{"compound": "Hf2Nb3N5", "space_group": "R-3m, #166", "system": "with the lattice vectors of Hf2Zr3N5", "method": "PBEsol", "mean distance to the closest neighbouring atom [angstrom]": 2.255, "mean bond length between the Nb site and its 6 nearest neighbours [angstrom]": 2.275}
{"compound": "CdHgSSe", "space_group": "R3m, #160", "system": "(0001) biaxial strain, ε∥ = -3%, ε⊥ = 0", "method": "PBEsol", "mean distance to the closest neighbouring atom [angstrom]": 2.511, "minimum first-shell coordination distance d_min of S [angstrom]": 2.478, "maximum distance from S to its first-shell neighbors [angstrom]": 2.516}
{"compound": "Li2SrTaNbO7", "space_group": "I4mm", "system": "-3% uniaxial strain along [001], other dimensions held", "method": "PBEsol", "mean distance to the closest neighbouring atom [angstrom]": 2.018, "minimum first-shell coordination distance d_min of Li [angstrom]": 2.025, "maximum distance from Li to its first-shell neighbors [angstrom]": 2.025}
{"compound": "CdZnTe2", "space_group": "P3m1, #156", "system": "(0001) biaxial strain, ε∥ = +1.5%, ε⊥ = 0", "method": "PBE", "mean distance to the closest neighbouring atom [angstrom]": 2.752, "minimum first-shell coordination distance d_min of Te [angstrom]": 2.696, "maximum distance from Te to its first-shell neighbors [angstrom]": 2.877}
{"compound": "L12-ordered Fe3Pt", "system": "(001) biaxial strain, ε∥ = +2.4%, ε⊥ = 0", "method": "PBEsol", "mean distance to the closest neighbouring atom [angstrom]": 2.639, "minimum first-shell coordination distance d_min of Fe [angstrom]": 2.639, "maximum distance from Fe to its first-shell neighbors [angstrom]": 2.670}
{"compound": "SnSi11", "space_group": "C222, #21", "system": "(001) biaxial strain, ε∥ = +1.5%, ε⊥ = 0", "method": "r2SCAN", "mean distance to the closest neighbouring atom [angstrom]": 2.516, "minimum first-shell coordination distance d_min of Sn [angstrom]": 2.757, "maximum distance from Sn to its first-shell neighbors [angstrom]": 2.847}
{"compound": "nickel ditelluride", "system": "nanosheet", "method": "PBEsol", "mean distance to the closest neighbouring atom [angstrom]": 2.532, "out-of-plane distance between the outermost atoms [angstrom]": 2.704, "cell length a [angstrom]": 3.708, "mean bond length between the Ni site and its 6 nearest neighbours [angstrom]": 2.532}
{"compound": "Ga3AlAs4", "space_group": "Amm2, #38", "system": "sheared by +2.25% between the [100] and [010] axes", "method": "PBEsol", "mean distance to the closest neighbouring atom [angstrom]": 2.461, "minimum first-shell coordination distance d_min of As [angstrom]": 2.457, "maximum distance from As to its first-shell neighbors [angstrom]": 2.466}
{"compound": "HfVSe4", "system": "sheet, +1% uniaxial strain along a shortest lattice vector, other dimensions held", "method": "PBEsol", "mean distance to the closest neighbouring atom [angstrom]": 2.543, "out-of-plane distance between the outermost atoms [angstrom]": 3.212, "minimum first-shell coordination distance d_min of Hf [angstrom]": 2.628, "maximum distance from Hf to its first-shell neighbors [angstrom]": 2.630}
{"compound": "CaBi2Pb", "space_group": "P4/mmm", "system": "on the lattice of LaBi2Pb", "method": "PBEsol", "mean distance to the closest neighbouring atom [angstrom]": 3.434, "mean bond length between the Ca site and its 12 nearest neighbours [angstrom]": 3.490}
{"compound": "Sc3GaN4", "space_group": "P6_3mc, #186", "system": "with the lattice vectors of In3GaN4", "method": "PBE", "mean distance to the closest neighbouring atom [angstrom]": 2.080, "mean bond length between the Sc site and its 4 nearest neighbours [angstrom]": 2.157}
{"compound": "Y2GaP3", "space_group": "P-6m2, #187", "system": "with the lattice vectors of Sc2GaP3", "method": "LDA", "mean distance to the closest neighbouring atom [angstrom]": 2.566, "mean bond length between the Y site and its 8 nearest neighbours [angstrom]": 2.768}
{"compound": "Ga4P2SbAs", "space_group": "Cm, #8", "system": "(001) biaxial strain, ε∥ = +2.4%, ε⊥ = 0", "method": "PBEsol", "mean distance to the closest neighbouring atom [angstrom]": 2.443, "minimum first-shell coordination distance d_min of P [angstrom]": 2.361, "maximum distance from P to its first-shell neighbors [angstrom]": 2.481}
{"compound": "InGa3TeSe3", "space_group": "P3m1", "system": "+3% biaxial strain in the (0001) plane, other dimensions held", "method": "PBE+D3(BJ)", "mean distance to the closest neighbouring atom [angstrom]": 2.575, "minimum first-shell coordination distance d_min of Se [angstrom]": 2.556, "maximum distance from Se to its first-shell neighbors [angstrom]": 2.563}
{"compound": "BiSb3Se6", "system": "nanosheet", "method": "PBEsol", "mean distance to the closest neighbouring atom [angstrom]": 2.805, "out-of-plane distance between the outermost atoms [angstrom]": 6.901, "cell length a [angstrom]": 4.023, "unit-cell edge length b [angstrom]": 6.982, "average distance from the Se site to the atoms in its nearest-neighbour shell [angstrom]": 2.895}
{"compound": "molybdenum(IV) telluride", "system": "nanosheet, in-plane strain: -0.8%, biaxial", "method": "PBEsol", "mean distance to the closest neighbouring atom [angstrom]": 2.707, "out-of-plane distance between the outermost atoms [angstrom]": 4.121, "minimum first-shell coordination distance d_min of Mo [angstrom]": 2.671, "maximum distance from Mo to its first-shell neighbors [angstrom]": 2.843}
{"compound": "titanium(IV) selenide", "system": "nanosheet", "method": "PBE", "mean distance to the closest neighbouring atom [angstrom]": 2.565, "out-of-plane distance between the outermost atoms [angstrom]": 3.107, "cell length a [angstrom]": 3.535, "mean bond length between the Se site and its 3 nearest neighbours [angstrom]": 2.565}
{"compound": "WTiSe4", "system": "sheet", "method": "PBE", "mean distance to the closest neighbouring atom [angstrom]": 2.552, "out-of-plane distance between the outermost atoms [angstrom]": 3.361, "cell length a [angstrom]": 3.374, "unit-cell edge length b [angstrom]": 5.940, "mean bond length between the Ti site and its 6 nearest neighbours [angstrom]": 2.579}
{"compound": "Sb2Se2Te", "space_group": "R-3m, #166", "system": "(0001) biaxial strain, ε∥ = +3%, ε⊥ = 0", "method": "PBE+D3(BJ)", "mean distance to the closest neighbouring atom [angstrom]": 2.917, "minimum first-shell coordination distance d_min of Te [angstrom]": 3.174, "maximum distance from Te to its first-shell neighbors [angstrom]": 3.174}
{"compound": "HfNbTi2O8", "space_group": "Cmm2, #35", "system": "sheared by +4.5% between the [100] and [001] axes", "method": "PBEsol", "mean distance to the closest neighbouring atom [angstrom]": 1.973, "minimum first-shell coordination distance d_min of Hf [angstrom]": 2.042, "maximum distance from Hf to its first-shell neighbors [angstrom]": 2.092}
{"compound": "KInTe2", "space_group": "I4/mcm, #140", "system": "(110) biaxial strain, ε∥ = +4.5%, ε⊥ = 0", "method": "PBE", "mean distance to the closest neighbouring atom [angstrom]": 3.124, "minimum first-shell coordination distance d_min of K [angstrom]": 3.844, "maximum distance from K to its first-shell neighbors [angstrom]": 3.925}
{"compound": "InPbSe2", "space_group": "P4/mmm, #123", "system": "with the lattice vectors of InPbS2", "method": "PBEsol", "mean distance to the closest neighbouring atom [angstrom]": 2.876, "mean bond length between the Se site and its 6 nearest neighbours [angstrom]": 2.879}
{"compound": "Fe2CoNiB4", "space_group": "Pm, #6", "system": "sheared by +1.8% between the [001] and [010] axes", "method": "PBEsol", "mean distance to the closest neighbouring atom [angstrom]": 1.941, "minimum first-shell coordination distance d_min of B [angstrom]": 1.783, "maximum distance from B to its first-shell neighbors [angstrom]": 1.831}
{"compound": "CoAgAlAs", "space_group": "Pm", "system": "-2.25% biaxial strain in the (001) plane, other dimensions held", "method": "PBE", "mean distance to the closest neighbouring atom [angstrom]": 2.425, "minimum first-shell coordination distance d_min of Ag [angstrom]": 2.614, "maximum distance from Ag to its first-shell neighbors [angstrom]": 3.047}